First-principles data

α-quartz SiO2(10-10) with 7.6 × 10¹⁴ vicinal silanols cm⁻², etch step (*O)2Si(OH)2 + H2O(g) → (*O)Si(OH)3 + *OH (H2O breaking the Si-O back bond, with a neighbouring group of the surface as the proton's relay; once the site has reacted with 1 H2O), lateral cell size: 1.31 nm²
functional: transition-state theory on HSE06-D3(BJ)//r2SCAN+rVV10 with a CCSD(T) cluster correction
remark: r2SCAN+rVV10 missed its lab check on barriers; a higher saddle may lie on the way
log10 of the rate of crossing the barrier in s⁻¹ (from the gas at 1 Torr, per free site, 25 °C): -19.8
log10 of the rate of crossing the barrier in s⁻¹ (from the gas at 1 Torr, per free site, 250 °C): -10.9
log10 of the rate of crossing the barrier in s⁻¹ (from the gas at 1 Torr, per free site, 600 °C): -6.2
log10 of the rate constant of crossing the barrier in s⁻¹ (from the adsorbed state, 25 °C): -18.0
log10 of the rate constant of crossing the barrier in s⁻¹ (from the adsorbed state, 250 °C): -5.4
log10 of the rate constant of crossing the barrier in s⁻¹ (from the adsorbed state, 600 °C): 1.3

H-covered Ge(111), reaction GeH3SiH3(g) + H* → GeH3* + SiH4(g) (exchange with a surface group; the molecule's Ge atom gives one of its own H atoms to the leaving group, and takes the surface's) at a surface Ge atom, 1.25 nm² cell
functional: transition-state theory on HSE06-D3(BJ)//r2SCAN+rVV10
remark: not checked against measurements
log10 of the rate of crossing the barrier in s⁻¹ (from the gas at 1 Torr, per free site, 300 °C): -7.6
log10 of the rate of crossing the barrier in s⁻¹ (from the gas at 1 Torr, per free site, 400 °C): -5.9
log10 of the rate of crossing the barrier in s⁻¹ (from the gas at 1 Torr, per free site, 500 °C): -4.7
log10 of the rate constant of crossing the barrier in s⁻¹ (from the adsorbed state, 300 °C): 0.1
log10 of the rate constant of crossing the barrier in s⁻¹ (from the adsorbed state, 400 °C): 2.0
log10 of the rate constant of crossing the barrier in s⁻¹ (from the adsorbed state, 500 °C): 3.5